Calculated properties

ωB97M-V/SMD//B3LYP-D4 run on Ge-Si bond breaking by acid hydrolysis (H3O⁺, aqueous) in the GeH(OH)2-SiH3 cluster model of SiGe, adduct-free direct alternative to the lowest reaction path identified, at 1 M etchant with 3 more explicit waters (remark: this method missed its lab check; probably too high, as the hydronium must stay beside the bond; ωB97M-V's barriers for Ge and SiGe are far above those from measured etch rates) finished: overall free-energy barrier ΔG‡ (25 °C, largest climb from the reactants or any earlier minimum) = 215.8 kJ mol⁻¹
r²SCAN-D4/SMD//B3LYP-D4 run on aqueous cleavage of the Si-C bond of SiF3-CH=CH2 (a cluster model of a low-k film, as made or after a plasma) by HF, plus 3 explicit H2O, etchant conc. 1 M, proceeding associatively (remark: this method missed its lab check) finished: overall free-energy barrier ΔG‡ (25 °C, largest climb from the reactants or any earlier minimum) = 86.1 kJ mol⁻¹, per-bond log10 TST rate (rate in s⁻¹) for 1 M etchant at T = 25 °C = -2.3
r²SCAN-D4/SMD//B3LYP-D4 run on aqueous cleavage of the Si-Si bond of Si(NH2)3-SiH3 (a cluster model of silicon-rich nitride) by F⁻, plus 3 explicit H2O, etchant conc. 1 M, proceeding associatively (remark: this method missed its lab check) finished: overall free-energy barrier ΔG‡ (25 °C, largest climb from the reactants or any earlier minimum) = 55.8 kJ mol⁻¹, per-bond log10 TST rate (rate in s⁻¹) for 1 M etchant at T = 25 °C = 3.0
ωB97M-V/C-PCM//B3LYP-D4 run on Mo–O bond cleavage in MoO2(OH)-OMoO2OH (a cluster model of MoO3) by HCl in aqueous solution, 3 additional explicit water molecules, 1 M preassociated etchant, incoming ligand binds to the metal first (remark: this method missed its lab check; the metal has fewer neighbors than in many solids, so may react far more easily than its film; the metal may hold too few waters; ωB97M-V's barriers on metals are below measured ones; forms with a further bridge, which can be much lower, were left out) finished: overall free-energy barrier ΔG‡ (25 °C, largest climb from the reactants or any earlier minimum) = 30.6 kJ mol⁻¹, base-10 logarithm of the per-bond Eyring rate in s⁻¹ at 25 °C and a pre-associated etchant concentration of 1 mol L⁻¹ = 7.4
PBE0-D3(BJ)/SMD//B3LYP-D4 run on aqueous cleavage of the Si-Sb bond of SiH2(OH)-SbH2 (a cluster model of antimony-doped silicon) by acid hydrolysis with H3O⁺, plus 3 explicit H2O, etchant conc. 1 M, proceeding associatively (remark: this method missed its lab check; probably too high, as the hydronium must stay beside the bond) finished: overall free-energy barrier ΔG‡ (25 °C, largest climb from the reactants or any earlier minimum) = 104.9 kJ mol⁻¹, per-bond log10 TST rate (rate in s⁻¹) for 1 M etchant at T = 25 °C = -5.6
ωB97M-V/C-PCM//B3LYP-D4 run on Ta–O bond cleavage in TaO(OH)2-OTaO(OH)2 (a cluster model of Ta2O5) by HF in aqueous solution, 3 extra explicit H2O, [etchant] = 1 M, incoming ligand coordinates to the metal first (remark: this method missed its lab check; the metal has fewer neighbors than in many solids, so may react far more easily than its film; the metal may hold too few waters; ωB97M-V's barriers on metals are below measured ones; forms with a further bridge, which can be much lower, were left out) finished: overall free-energy barrier ΔG‡ (25 °C, largest climb from the reactants or any earlier minimum) = 77.9 kJ mol⁻¹, per-bond log10 TST rate (rate in s⁻¹) for 1 M etchant at T = 25 °C = -0.9
LC-ωPBE-D3(BJ)/SMD//B3LYP-D4 run on oxidation of the Si–Si bond in the silicon cluster model SiH2(OH)-SiF3 by HO2⁻ in aqueous solution, 1 M etchant, +3 explicit H2O, multi-step oxidation (remark: this method missed its lab check; counts from a minimum that may not be reached) finished: ΔG‡(25 °C, largest rise from reactants or any earlier minimum, incl. off-path) = 63.9 kJ mol⁻¹, per-bond log10 TST rate (rate in s⁻¹) for 1 M etchant at T = 25 °C = 1.6
LC-ωPBE-D3(BJ)/SMD//B3LYP-D4 run on aqueous oxidation of the Si-Sb bond of Si(OH)3-SbH2 (a cluster model of antimony-doped silicon) by H2O2, 3 additional explicit waters, etchant concentration 1 mol L⁻¹, via a stepwise oxidation mechanism, not the lowest route located (remark: this method missed its lab check; rough, as a constrained structure stands in for a saddle) finished: overall free-energy barrier ΔG‡ (25 °C, largest climb from the reactants or any earlier minimum) = 140.0 kJ mol⁻¹
DLPNO-CCSD(T)/CBS//B3LYP-D4 plus ωB97M-V/SMD solvation run on Si-Si scission by OH⁻(aq) (Si model cluster: Si(OH)3-SiH2F), plus 3 explicit H2O, etchant conc. 1 M, proceeding associatively (remark: this method missed its lab check) finished: overall free-energy barrier ΔG‡ (25 °C, largest climb from the reactants or any earlier minimum) = 51.6 kJ mol⁻¹, per-bond log10 TST rate (rate in s⁻¹) for 1 M etchant at T = 25 °C = 3.7
r²SCAN-D4/SMD//B3LYP-D4 run on Ti-N bond-breaking reaction in wet etching of an oxidized titanium nitride surface (modeled as the cluster TiF3-NHTi(OH)3) by aqueous HF2⁻, explicit solvation by 3 extra H2O, etchant conc. 1 M, alternate mechanism to the lowest found, via initial addition of the new ligand to the metal (remark: this method missed its lab check; rough, as a constrained structure stands in for a saddle; the metal has fewer neighbors than in many solids, so may react far more easily than its film; the metal may hold too few waters; ωB97M-V's barriers on metals are below measured ones; forms with a further bridge, which can be much lower, were left out) finished: overall free-energy barrier ΔG‡ (25 °C, largest climb from the reactants or any earlier minimum) = 48.9 kJ mol⁻¹
r²SCAN-D4/SMD//B3LYP-D4 run on peracetic acid oxidation of the Ge–Ge bond of the Ge model cluster Ge(OH)2F–GeH3 in water, 3 additional explicit waters, etchant concentration 1 mol L⁻¹, via a stepwise oxidation mechanism, not the lowest route located (remark: this method missed its lab check; ωB97M-V's barriers for Ge and SiGe are far above those from measured etch rates) finished: overall free-energy barrier ΔG‡ (25 °C, largest climb from the reactants or any earlier minimum) = 50.9 kJ mol⁻¹
PBE0-D3(BJ)/SMD//B3LYP-D4 run on breaking of the Ge-O bond in a cluster model of SiGe, Ge(SiH3)3-OH, by aqueous H2O2 along a pathway that preserves the latter's O-O bond, 3 extra explicit H2O, [etchant] = 1 M, direct route, no adduct (remark: this method missed its lab check) finished: overall free-energy barrier ΔG‡ (25 °C, largest climb from the reactants or any earlier minimum) = 97.9 kJ mol⁻¹, per-bond log10 TST rate (rate in s⁻¹) for 1 M etchant at T = 25 °C = -4.4
LC-ωPBE-D3(BJ)/SMD//B3LYP-D4 run on the aqueous oxidation of the Si-Ge bond of SiH3-GeH3 (a cluster model of SiGe) by peracetic acid with HF, 3 further explicit waters, etchant at 1 mol/L, its parts already together, one-step oxidation (remark: this method missed its lab check; ωB97M-V's barriers for Ge and SiGe are far above those from measured etch rates) finished: overall free-energy barrier ΔG‡ (25 °C, largest climb from the reactants or any earlier minimum) = 136.7 kJ mol⁻¹, base-10 logarithm of the per-bond Eyring rate in s⁻¹ at 25 °C and a pre-associated etchant concentration of 1 mol L⁻¹ = -11.2
PBE0-D3(BJ)/SMD//B3LYP-D4 run on aqueous-phase acidic Si–F hydrolysis with H3O⁺ in a Si(SiH3)3–F cluster representing silicon after halogen etching, 6 extra explicit H2O, [etchant] = 1 M, direct route, no adduct (remark: this method missed its lab check; probably too high, as the hydronium must stay beside the bond) finished: overall free-energy barrier ΔG‡ (25 °C, largest climb from the reactants or any earlier minimum) = 62.2 kJ mol⁻¹, per-bond log10 TST rate (rate in s⁻¹) for 1 M etchant at T = 25 °C = 1.9
LC-ωPBE-D3(BJ)/SMD//B3LYP-D4 run on H3O⁺-assisted cleavage of the Sc–O bond by HF in water for the ScCl2(H2O)-OSc(OH)2(H2O) cluster model of Sc2O3, 3 additional explicit water molecules, 1 M preassociated etchant, incoming ligand binds to the metal first (remark: this method missed its lab check; the metal has fewer neighbors than in many solids, so may react far more easily than its film; the metal may hold too few waters; ωB97M-V's barriers on metals are below measured ones; forms with a further bridge, which can be much lower, were left out) finished: overall free-energy barrier ΔG‡ (25 °C, largest climb from the reactants or any earlier minimum) = 44.8 kJ mol⁻¹, base-10 logarithm of the per-bond Eyring rate in s⁻¹ at 25 °C and a pre-associated etchant concentration of 1 mol L⁻¹ = 4.9
r²SCAN-D4/SMD//B3LYP-D4 run on the aqueous cleavage of the Si-O bond of Si(C(CH3)3)(CH3)2-OSiH3 (a cluster model of a silylated oxide or low-k film) by HF with H3O⁺, 3 further explicit waters, etchant at 1 mol/L, its parts already together, direct path with no adduct (remark: this method missed its lab check) finished: overall free-energy barrier ΔG‡ (25 °C, largest climb from the reactants or any earlier minimum) = 107.7 kJ mol⁻¹, base-10 logarithm of the per-bond Eyring rate in s⁻¹ at 25 °C and a pre-associated etchant concentration of 1 mol L⁻¹ = -6.1